DFT results

With r²SCAN+rVV10, we obtain for Ca2Sc2Bi2As in I4/mmm a real part of the dielectric function at 633 nm of 8.5 and an Im(ε) at 633 nm of 11.
Calculations on BaIn2As2 in P2_1/m with r²SCAN+rVV10 shifted to the HSE06 gap yield a n (E ∥ a, λ = 589 nm) of 3.94, a n (E ∥ b, λ = 589 nm) of 4.33 and a refractive index at 589 nm normal to the ab plane of 4.34.
Calculations on BaHg4 in I4/mmm with r2SCAN meta-GGA yield a principal EFG component Vzz at the Ba site of -4.77 ×10²¹ V/m², an EFG asymmetry parameter η at the Ba site of 0.00, a magnitude of CQ(Ba) of 27.2 MHz and a maximum barium nuclear quadrupole resonance (NQR) frequency of 13.6 MHz.
With r²SCAN+U, we obtain for In3CrO6 in P21/c an indium 5s occupation number per atom of 0.6, a centroid of the occupied In 5s PDOS (E_VBM = 0) of -5.56 eV, an indium 5p occupation number per atom of 0.7, a centroid of the occupied In 5p PDOS (E_VBM = 0) of -3.95 eV, a chromium 3d occupation number per atom of 4.1 and a centroid of the occupied Cr 3d PDOS (E_VBM = 0) of -1.90 eV.
Calculations on Sc8RuBi2 in Immm with r2SCAN meta-GGA yield a largest local spin moment inside an integration sphere of 0.53 Bohr magnetons.
Calculations on BaMgAuSn2 in I-4m2 with r2SCAN meta-GGA yield a magnitude of CQ(Mg) of 4.69 MHz, a maximum magnesium nuclear quadrupole resonance (NQR) frequency of 1.41 MHz, a principal EFG component Vzz at the Sn site of -16.4 ×10²¹ V/m² and an EFG asymmetry parameter η at the Sn site of 0.37.
With r²SCAN+rVV10, we obtain for Bi7Sb3 in R3m an interband part of Im ε(ω) at a photon energy of 3 eV of 9.3 and an interband part of Im ε(ω) at a photon energy of 5 eV of 3.4.
With r2SCAN meta-GGA, we obtain for SbP4O12 in P2_1 an oxygen 2p occupation number per atom of 4.8 and a centroid of the occupied O 2p PDOS (E_VBM = 0) of -4.38 eV.
Calculations on CaAgFeF6 in P4_2nm with r²SCAN+U yield a net spin moment of 0.00 μ_B/atom.
With r2SCAN meta-GGA, we obtain for LaRhPt in Imma an average La Bader charge of 1.44 e, an average Rh Bader charge of -0.55 e and an average Pt Bader charge of -0.89 e.
Calculations on Mo2NCl7 in P-1 with r²SCAN+U+rVV10 yield a saturation magnetization of 0.091 T.
With r2SCAN meta-GGA, we obtain for La2CuSn3 in Fmmm a lanthanum 5d occupation number per atom of 2.2, a DOS-weighted average of E − EF over occupied La 5d states of -1.99 eV, a lanthanum 4f occupation number per atom of 0.1, a DOS-weighted average of E − EF over occupied La 4f states of -1.68 eV, a copper 3d occupation number per atom of 9.7 and a DOS-weighted average of E − EF over occupied Cu 3d states of -3.34 eV.
Calculations on Tl2Pb2US6 in C2/m with r²SCAN+rVV10 shifted to the HSE06 gap yield a refractive index at 589 nm nearly normal to the ab plane of 2.87, a refractive index at 589 nm in a direction 5° from the a axis of 3.04 and a n (E ∥ b, λ = 589 nm) of 3.20.
Calculations on ordered Mg0.8Zn0.2Au in P4/mmm with r2SCAN meta-GGA yield a bare plasma frequency ωpl of 8.17 eV, an rms band velocity at the Fermi level of 13.1 ×10⁵ m/s, an electrical resistivity times electron MFP of 9.93 ×10⁻¹⁶ Ω m², an ωp,min of 7.75 eV, a highest plasma frequency ωp in any direction of 8.37 eV and a resistivity scaling figure of merit ρλ for the best axis of 9.45 ×10⁻¹⁶ Ω m².
With r2SCAN meta-GGA, we obtain for Ca2Pd4AuAs3 in P-4m2 a mean atomic volume of 19.2 Å³/atom.
Calculations on Ta2NbSb in P4_2/mmc with r2SCAN meta-GGA yield a principal EFG component Vzz at the Ta site of -8.79 ×10²¹ V/m², an EFG asymmetry parameter η at the Ta site of 0.17, a magnitude of CQ(Ta) of 674 MHz, a maximum tantalum nuclear quadrupole resonance (NQR) frequency of 144 MHz, a principal EFG component Vzz at the Nb site of 0.50 ×10²¹ V/m² and an EFG asymmetry parameter η at the Nb site of 0.00.
With r2SCAN meta-GGA, we obtain for Bi5Ga2O12 in C2/m a N(EF) of 0.33 per eV per atom.
Calculations on La8Rh5Cu in I-4 with r2SCAN meta-GGA yield a formation energy of -0.64 eV/atom.
Calculations on Cs2SnSb2 in Ibam with r²SCAN+rVV10 yield an electron effective mass of 1.20 mₑ.
Calculations on HfTi4Nb2 in R-3m with r2SCAN meta-GGA yield a computed band gap with SOC of 0.00 eV.
With r²SCAN+rVV10, we obtain for RbCeS2 in R-3m a rigidity modulus of 25.0 GPa, a Young's modulus of elasticity of 62.8 GPa, a negative ratio of transverse to axial strain of 0.26, a mass per unit volume of 4.06 g/cm³, a bulk modulus under hydrostatic loading of 42.6 GPa and a universal elastic anisotropy (AU) of 0.61.
With r²SCAN+U, we obtain for K4CuV5O15Cl in P4 an oxygen 2p occupation number per atom of 4.8, a centroid of the occupied O 2p PDOS (E_VBM = 0) of -3.24 eV, a chlorine 3p occupation number per atom of 5.7 and a centroid of the occupied Cl 3p PDOS (E_VBM = 0) of -1.13 eV.
With r²SCAN+rVV10, we obtain for KTlIn2I8 in I-4m2 a centroid of the occupied In 5s PDOS (E_VBM = 0) of -5.58 eV, an indium 5p occupation number per atom of 1.6, an iodine 5p occupation number per atom of 5.3 and a centroid of the occupied I 5p PDOS (E_VBM = 0) of -0.98 eV.
Calculations on YScP in I4/mmm with r2SCAN meta-GGA yield an Y 4d PDOS at EF (states/eV/Y atom) of 1.35, a Sc 3d PDOS at EF (states/eV/Sc atom) of 1.27 and a P 3p PDOS at EF (states/eV/P atom) of 0.077.